Simulation summary

- triclinic NbLi4KO5 (P-1), -1.5% isotropic strain within the (001) plane: PET-OMAD-S+D3(BJ) (machine-learned potential) strain energy Es 3.065 meV atom⁻¹, average in-plane normal stress (+ tensile, − compressive) -3.197 GPa
- orthorhombic GaInYN3 (Imm2), in the YInAlN3 lattice: GGA-PBE directional harmonic mean hole mass ⟨1/mh*⟩⁻¹ 0.488 m₀
- tetragonal AlCu3 (P4/mmm): GGA-PBEsol lowest optical-branch frequency at the BZ center (negative for an imaginary mode) 165.1 cm⁻¹
- rhombohedral GaInPAs (R3m): HSE06@PBE calculated electronic band gap 0.7 eV